DFT results

| Crystal | System | Functional | Remark | Result |
|---|---|---|---|---|
| a 5-layer stack of WSe2 in AbA CaC AbA CaC AcA stacking | sites lettered from the bottom, anions in capitals | optB86b-vdW | not checked against measurements | E_VBM − E_vac (top side) -5.027 eV; CB edge position vs. top vacuum level -3.951 eV |
| a-Si3N4 with 4.3 NH2/nm² and 4.3 NH/nm² | reaction C4H7O2* + H* → C3H8 + CO2* at a full inhibitor layer of butanoic acid (bound by nPrCOOH + NH2* → C4H7O2* + NH3; 4.3 per nm²), surface cell area 1.16 nm² | transition-state theory on HSE06-D3(BJ)//r2SCAN+rVV10 | r2SCAN+rVV10 missed its lab check on layers' densities and losses; its edge-sharing tetrahedra may be unusually reactive; one patch of a glass that a learned potential made; the slab has a lower form | Arrhenius E_a,fwd at 250 °C 3.65 eV; log10[k₊ (s⁻¹)] for the forward reaction at 250 °C -21.8; log10 of the rate constant of the reverse reaction in s⁻¹ at 250 °C -21.5 |